Compound & Symmetry & Method & Result \\
\hline
cubic Cs$_2$HgGeCl$_6$ & Fm$\bar{3}$m, no. 225 & r²SCAN + SOC & r2SCAN band gap with spin-orbit coupling 0.73 eV \\
rhombohedral CaAlC (calcium aluminum carbide) & R$\bar{3}$m, no. 166 & r²SCAN+rVV10 & plasma frequency 2.31 eV; root-mean-square Fermi velocity 3.70 ×10⁵ m/s; ρλ 35.4 ×10⁻¹⁶ Ω m²; minimum plasma energy ħω_p 1.02 eV; largest principal plasma frequency 2.74 eV; best-axis ρλ 25.5 ×10⁻¹⁶ Ω m² \\